{"compound": "Ba", "space_group": "Cmcm", "system": "r2SCAN structure, axes a < c < b", "method": "LAK", "remark": "the structure isn't fully relaxed; the lattice has imaginary phonons at 295 K in one or more functionals", "areal ballistic conductance for transport normal to the (001) plane [×10¹⁵ S/m²]": 0.228, "areal ballistic conductance for transport normal to the (100) plane [×10¹⁵ S/m²]": 0.207, "areal ballistic conductance for transport normal to the (010) plane [×10¹⁵ S/m²]": 0.209, "areal ballistic conductance for transport normal to the (110) plane [×10¹⁵ S/m²]": 0.210, "areal ballistic conductance for transport normal to the (101) plane [×10¹⁵ S/m²]": 0.226, "areal ballistic conductance for transport normal to the (011) plane [×10¹⁵ S/m²]": 0.233}
{"compound": "ZrP", "space_group": "Fm-3m", "method": "HSE06", "remark": "not checked against measurements", "areal ballistic conductance for transport normal to the (001) plane [×10¹⁵ S/m²]": 0.694, "areal ballistic conductance for transport normal to the (110) plane [×10¹⁵ S/m²]": 0.790, "areal ballistic conductance for transport normal to the (111) plane [×10¹⁵ S/m²]": 0.838, "orientation-averaged ballistic conductance per unit area [×10¹⁵ S/m²]": 0.786}
{"compound": "Nb2B3", "space_group": "Cmcm", "method": "PBEsol", "remark": "not checked against measurements", "areal ballistic conductance for transport normal to the (111) plane [×10¹⁵ S/m²]": 0.738, "orientation-averaged ballistic conductance per unit area [×10¹⁵ S/m²]": 0.706}
{"compound": "YNiSi3", "space_group": "Cmmm", "system": "r2SCAN structure, axes a < c < b", "method": "HSE06", "areal ballistic conductance for transport normal to the (001) plane [×10¹⁵ S/m²]": 0.438, "areal ballistic conductance for transport normal to the (100) plane [×10¹⁵ S/m²]": 0.462, "areal ballistic conductance for transport normal to the (010) plane [×10¹⁵ S/m²]": 0.206, "areal ballistic conductance for transport normal to the (110) plane [×10¹⁵ S/m²]": 0.456, "areal ballistic conductance for transport normal to the (101) plane [×10¹⁵ S/m²]": 0.422, "areal ballistic conductance for transport normal to the (011) plane [×10¹⁵ S/m²]": 0.432}
{"compound": "Sn4As3", "space_group": "R-3m", "system": "r2SCAN-relaxed structure", "method": "r²SCAN", "remark": "without dispersion, so weakly bound layers or chains may lie too far apart", "areal ballistic conductance for transport normal to the (0001) plane [×10¹⁵ S/m²]": 0.296, "areal ballistic conductance for transport normal to the (10-10) plane [×10¹⁵ S/m²]": 0.428, "areal ballistic conductance for transport normal to the (11-20) plane [×10¹⁵ S/m²]": 0.436, "areal ballistic conductance for transport normal to the (10-11) plane [×10¹⁵ S/m²]": 0.424}
{"compound": "SrAlSi", "space_group": "P-6m2", "system": "r2SCAN-relaxed structure", "method": "r2SCAN + SOC", "areal ballistic conductance for transport normal to the (0001) plane [×10¹⁵ S/m²]": 0.282, "areal ballistic conductance for transport normal to the (10-10) plane [×10¹⁵ S/m²]": 0.414, "areal ballistic conductance for transport normal to the (11-20) plane [×10¹⁵ S/m²]": 0.410, "areal ballistic conductance for transport normal to the (10-11) plane [×10¹⁵ S/m²]": 0.379}
{"compound": "TiRuSi", "space_group": "Pnma", "system": "geometry optimized at the r²SCAN level, axis convention b < a < c", "method": "r2SCAN + SOC", "areal ballistic conductance for transport normal to the (001) plane [×10¹⁵ S/m²]": 0.124, "areal ballistic conductance for transport normal to the (100) plane [×10¹⁵ S/m²]": 0.101, "areal ballistic conductance for transport normal to the (010) plane [×10¹⁵ S/m²]": 0.126, "areal ballistic conductance for transport normal to the (110) plane [×10¹⁵ S/m²]": 0.120, "areal ballistic conductance for transport normal to the (101) plane [×10¹⁵ S/m²]": 0.114, "areal ballistic conductance for transport normal to the (011) plane [×10¹⁵ S/m²]": 0.131}
{"compound": "CaCu5-type YCu5", "system": "r2SCAN-relaxed structure", "method": "LAK", "areal ballistic conductance for transport normal to the (0001) plane [×10¹⁵ S/m²]": 0.979, "areal ballistic conductance for transport normal to the (10-10) plane [×10¹⁵ S/m²]": 0.596, "areal ballistic conductance for transport normal to the (11-20) plane [×10¹⁵ S/m²]": 0.628, "areal ballistic conductance for transport normal to the (10-11) plane [×10¹⁵ S/m²]": 0.888}
{"compound": "CaRh2Si2", "space_group": "I4/mmm", "system": "r2SCAN structure", "method": "r2SCAN + SOC", "areal ballistic conductance for transport normal to the (001) plane [×10¹⁵ S/m²]": 0.526, "areal ballistic conductance for transport normal to the (100) plane [×10¹⁵ S/m²]": 0.422, "areal ballistic conductance for transport normal to the (110) plane [×10¹⁵ S/m²]": 0.415, "areal ballistic conductance for transport normal to the (101) plane [×10¹⁵ S/m²]": 0.438, "areal ballistic conductance for transport normal to the (111) plane [×10¹⁵ S/m²]": 0.423}
{"compound": "A15 Nb3Bi", "system": "r2SCAN-relaxed structure", "method": "HSE06", "areal ballistic conductance for transport normal to the (001) plane [×10¹⁵ S/m²]": 0.181, "areal ballistic conductance for transport normal to the (110) plane [×10¹⁵ S/m²]": 0.191, "areal ballistic conductance for transport normal to the (111) plane [×10¹⁵ S/m²]": 0.195}
{"compound": "Pt7Cu", "space_group": "Fm-3m", "system": "r2SCAN-relaxed structure", "method": "r2SCAN + SOC", "areal ballistic conductance for transport normal to the (001) plane [×10¹⁵ S/m²]": 1.26, "areal ballistic conductance for transport normal to the (110) plane [×10¹⁵ S/m²]": 1.28, "areal ballistic conductance for transport normal to the (111) plane [×10¹⁵ S/m²]": 1.21}
{"compound": "B2 PdAl", "space_group": "Pm-3m", "system": "r2SCAN structure", "method": "HSE06", "areal ballistic conductance for transport normal to the (001) plane [×10¹⁵ S/m²]": 0.906, "areal ballistic conductance for transport normal to the (110) plane [×10¹⁵ S/m²]": 0.921, "areal ballistic conductance for transport normal to the (111) plane [×10¹⁵ S/m²]": 0.956}